Calculated properties

Crystal; Space group; experiment; Method; Remark; ΔE_f [eV per atom]
ZnCo3Ge2; P6/mmm; -; r2SCAN+rVV10; doubtful: it includes the strain energy of another functional's geometry; -0.05
B₂HfPt₂; #139; -; LDA; -; -0.61
Au₂CuY; #139; -; BEEF-vdW; -; -0.53
A15 Nb₃Te; -; -; r²SCAN; -; -0.23
AgAl₂AsSe₂; #119; -; optB88-vdW; -; -0.64
Ca₃SnTe₄; #221; -; LDA; -; -1.33
Sc2GaN3; Cmcm; -; r²SCAN; -; -1.47
Hf₂S₂Se₂Te₂Zr; #12; -; SCAN+rVV10; -; -1.40
AgAl₃Ge₂Sc₃; #189; -; AM05; -; -0.60
Sn4Ge3Si3; R3m; -; PBEsol+SOC; doubtful: it includes the strain energy of another functional's geometry; 0.13
CsRbSe; #216; -; MS1; -; -1.15
Br₆GaLuRb₂; #148; -; revTPSS; doubtful: it includes the strain energy of another functional's geometry; -1.70
IrLi₂Sb; #216; -; SCAN; -; -0.53
CuRhW₂; #25; -; LDA; -; 0.07
Al₈CoTi₂; #123; -; r²SCAN; -; -0.43
BeO; #136; BeO (P63mc): formation enthalpy = -143.1 kcal/mol (298 K); PBEsol; -; -2.80
CaSb₂; #11; -; PBEsol; -; -0.66
Mg₂P₂Sr; #139; -; SCAN; -; -1.01
Al₆Hf₂Zn₃Zr; #12; -; HSE06; -; -0.46
As₃Cd₃Ga₃S₂Se; #8; -; BEEF-vdW; -; -0.49
N₂SnTi₃; #194; -; MS-PBEl; doubtful: it includes the strain energy of another functional's geometry; -1.25
Cu₂I₅Rb₃; #71; -; r2SCAN+rVV10; -; -1.26
HfMoN₂; #174; -; r2SCAN+SOC; -; -1.17
AlAsNa₃P; #12; -; LDA; -; -0.53